{"formula": "Al₄PN₃", "sg": "#221", "xc": "vdW-DF3-opt2", "remark": "doubtful: the cell and its end members may not have kept one structure", "energy of mixing from AlN and AlP in the Fm-3m structure [meV/atom]": 545.9}